Crystal, Symmetry, System, measured, Theory, Remark, Result
Pt3Pd4 intermetallic, "R3, no. 146", -, -, PBEsol, -, elastic constant C33 351.7 GPa; elastic constant C44 57.30 GPa; Poisson's ratio (Hill average) 0.379; longitudinal speed of sound in a polycrystal 4.469 km/s; transverse speed of sound in a polycrystal 1.970 km/s; elastic Debye temperature 270.2 K
Hg2Be4S3Se3, "P3m1, no. 156", -, -, r²SCAN, -, volume 19.4 Å³/atom
Sn3Ge2Si7, "P3m1, no. 156", -, -, PBEsol, -, formation energy 0.12 eV/atom
chalcopyrite CdSiP2, -, +1.5% equibiaxial strain in (001), "unstrained CdSiP2 (chalcopyrite, I-42d): smallest direct gap = 2.65 eV (293 K, thermoreflectance), hole mass = 0.7 m_e", HSE06, -, "computed smallest direct gap 1.877 eV; hole mass (harmonic mean over directions) 0.289 m_e; energy relative to the unstrained cell 3.102 meV/atom; mean in-plane stress, positive in tension 1.532 GPa"
CaCo3CuB, P6/mmm, -, -, SevenNet-0 (machine-learned potential), -, elastic constant C44 52.14 GPa; Poisson's ratio (Hill average) 0.341; longitudinal speed of sound in a polycrystal 5.665 km/s; transverse speed of sound in a polycrystal 2.784 km/s; elastic Debye temperature 397.9 K
L12 TiCo3, Pm-3m, -0.75% uniaxial strain along [111], -, r²SCAN, doubtful, computed band gap 0.00 eV
cadmium zinc selenide (CdZn7Se8), "P3m1, no. 156", -, -, PBEsol, -, volume 23.1 Å³/atom
Ta4NbMo5 intermetallic, "P4/mmm, no. 123", -, -, r²SCAN-L, doubtful: it includes the strain energy of another functional's geometry, formation energy -0.18 eV/atom
ilmenite-type CuVO3, R-3, +3% uniaxial strain along [0001], -, r²SCAN, -, computed band gap 0.72 eV
C14H16Cu2N8S4, "P-1, no. 2", -, -, MN15, -, largest spin moment on one atom 0.497 μB
CoCu3Ni4, P4/mmm, -, -, SevenNet-l3i5 (machine-learned potential), -, shear modulus (Hill average) 66.39 GPa; Young's modulus (Hill average) 176.2 GPa; elastic constant C11 306.5 GPa; elastic constant C12 65.24 GPa; elastic constant C13 142.0 GPa; elastic constant C33 215.2 GPa
Ag2SnSiTe4, "P1, no. 1", "ε = +4.5% along [010], all other strain components zero", -, PBEsol, doubtful: the gap is so narrow that the bands may be inverted, mean electron effective mass 0.43 m_e